Computed values

## Li-Mg-Ag compound LiMgAg2 (P4/mmm, #123)
PET-OMat-S (machine-learned potential) results
remark: doubtful: the cell and its end members may not have kept one structure
energy of mixing ΔE_mix (reference states: MgAg and LiAg, both in space group Pm-3m): -3.873 meV per atom